Task: estimate the r²SCAN result for neutral Si_V in hexagonal tantalum vanadium silicide (TaVSi) (P-62m, #189) (27-atom cell, from the pure elements).
Answer: formation energy 1.84 eV

Q: What does HSE give for the orthorhombic Ag2SiSeTe2 (010) surface (Cmc2_1, #36) (7.4 Å film)?
A: The mean distance to the nearest neighbour is 2.480 Å, the distance between the film's outermost nuclei is 4.825 Å and the shortest distance between two atoms is 2.154 Å.

Q: What does PET-OMAD-S (machine-learned potential) give for the (010) surface of SrInClBr2 (P21/m) (9.4 Å film)?
A: The surface energy is 0.20 J/m².

Task: estimate the GGA-PBEsol result for Ag_Au (4-fold site) in orthorhombic Ca-Pd-Au-Ga compound Ca2PdAu3Ga4 (C222, #21) (1 in 9).
Answer: density of states within about 0.4 eV of the Fermi level 0.421 states/eV per atom

Q: What does PET-OMAD-S (machine-learned potential) give for neutral Sn_Ga in monoclinic Au-In-Ga-Sn compound Au3InGaSn (P2_1/m, #11) (24-atom cell, from the pure elements)?
A: The formation energy is 0.24 eV.

Task: estimate the HISS result for the monoclinic Zr8N3O2 (110) surface (C2/m, #12) (16.5 Å film).
Answer: density of states within about 0.2 eV of the Fermi level 0.324 states/eV per atom

Q: What does GGA-PBEsol give for orthorhombic magnesium zinc oxide (Mg5Zn2O7) (Immm, #71)?
A: The static dielectric constant is 13.8.

Task: estimate the r²SCAN result for the rhombohedral CdSnAsSb (11-20) surface (R3m, #160) (8.9 Å film).
Answer: surface energy 0.48 J/m²

Q: What does MACE-MPA-0 (machine-learned potential) give for neutral V_O (site 1 of 3) in orthorhombic strontium pyroantimonate (Imma, #74) (44-atom cell, from the pure elements)?
A: The formation energy is 4.06 eV.

Task: estimate the HSE result for a neutral Zn-on-Ga antisite in SrZn3Ga2 (P6/mmm) (36-atom cell, from the pure elements) (remark: doubtful: it includes the strain energy of another functional's geometry).
Answer: formation energy -0.09 eV

Q: What does HSE give for rhombohedral Al2B4N5As (R3, #146)?
A: The calculated widest gap near the Fermi level is 4.345 eV and the calculated gap between filled and empty levels is 4.345 eV.

Q: What does r²SCAN give for neutral Ti_Zn in tetragonal Hf-Ti-Zn compound HfTiZn2 (P4/mmm, #123) (32-atom cell)?
A: The mean outward shift of the defect site's first shell of neighbours is -0.007 Å and the largest shift of a host atom is 0.077 Å.

Task: estimate the HISS result for Ta_In (7-fold site) in cubic Pd-In compound Pd3In7 (Im-3m, #229) (1 in 28).
Answer: density of states within about 0.4 eV of the Fermi level 0.224 states/eV per atom

Task: estimate the r²SCAN result for the (110) surface plane of tetragonal zirconium tungsten oxide (ZrWO4) (I4_1/amd, #141) (7.0 Å film).
Answer: work function 3.18 eV

Q: What does GGA-PBEsol give for neutral N_i in rhombohedral zirconium rhodium silicide (Zr2Rh3Si) (R-3m, #166) (24-atom cell, from the pure elements)?
A: The formation energy is -0.04 eV.

Q: What does HSE give for monoclinic Hf2Zr4Pt3AuNi2Al6 (Cm, #8) (remark: doubtful: the cell and its end members may not have kept one structure)?
A: The energy of mixing from HfZr2Pt2NiAl3 and HfZr2Au2NiAl3 in the Amm2 structure is 4.501 meV/atom.